First-principles data

Al4 In3 Sb7 [R3m, no. 160]
functional: DFT (r2SCAN)
mean atomic volume: 32 Å3/atom

Ba1 Bi1 Nb1 O6 [P312, no. 149]
functional: DFT (r2SCAN)
mean atomic volume: 17 Å3/atom